Q: What does DFT (r2SCAN) give for ordered YSe0.2S0.8 (space group I4/m, #87)?
A: The density is 5.00 g/cm³, the E_compound − E_competing phases is 15 meV per atom, the atomization energy per atom is 5.70 eV/atom and the density of states at the Fermi level is 0.45 per eV per atom.

Q: What does r²SCAN+rVV10 give for Sc2Hg2O (space group Fd-3m, #227)?
A: The density is 8.62 g/cm³, the E_compound − E_competing phases is 96 meV per atom, the atomization energy per atom is 4.06 eV/atom and the density of states at the Fermi level is 0.52 per eV per atom.

Q: What does DFT (r2SCAN) give for copper germanide (space group I4/mmm, #139)?
A: The density is 8.84 g/cm³, the E_compound − E_competing phases is 40 meV per atom, the atomization energy per atom is 3.85 eV/atom and the density of states at the Fermi level is 0.26 per eV per atom.

Q: What does DFT (r2SCAN) give for zinc tantalate (space group Pbcn, #60)?
A: The density is 8.53 g/cm³, the E_compound − E_competing phases is -17 meV per atom and the atomization energy per atom is 6.62 eV/atom.

Q: What does DFT (r2SCAN) give for Cu3Zn2Ga (space group P3m1, #156)?
A: The density is 8.44 g/cm³, the E_compound − E_competing phases is 26 meV per atom and the atomization energy per atom is 3.01 eV/atom.

Task: estimate the DFT (r2SCAN) result for Sc6SbS4 (space group Cmcm, #63).
Answer: density 4.05 g/cm³, E_compound − E_competing phases 20 meV per atom, atomization energy per atom 5.27 eV/atom and density of states at the Fermi level 0.65 per eV per atom

Task: estimate the r²SCAN+rVV10 result for NaC3 (space group P-3m1, #164).
Answer: density 1.60 g/cm³, E_compound − E_competing phases 17 meV per atom, atomization energy per atom 6.05 eV/atom and density of states at the Fermi level 0.29 per eV per atom

Q: What does DFT (PBEsol) give for Sc2Ti2ReIn (space group P4/mmm, #123)?
A: The density is 7.19 g/cm³, the E_compound − E_competing phases is 117 meV per atom and the density of states at the Fermi level is 1.04 per eV per atom.